1. Cs<sub>2</sub>PbBrI<sub>3</sub> (Immm), -0.8% biaxial strain in the (001) plane: r²SCAN minimum optical phonon frequency ω<sub>min</sub> at the Γ point (imaginary modes negative) 17.37 cm-1, mean electronic dielectric constant ε<sub>∞</sub> 3.798, isotropically averaged refractive index n(λ → ∞) 1.949
2. AlB<sub>2</sub> (P6/mmm), -1% uniaxial strain along [0001]: DFT-LDA minimum optical phonon frequency ω<sub>min</sub> at the Γ point (imaginary modes negative) 314.9 cm-1
3. WTi<sub>2</sub>Al (P4<sub>2</sub>/mmc): EAM (force field) minimum optical phonon frequency ω<sub>min</sub> at the Γ point (imaginary modes negative) 86.78 cm-1
4. MgZnSeS (P1): GGA-PBEsol minimum optical phonon frequency ω<sub>min</sub> at the Γ point (imaginary modes negative) 54.01 cm-1, mean electronic dielectric constant ε<sub>∞</sub> 5.886, isotropically averaged refractive index n(λ → ∞) 2.426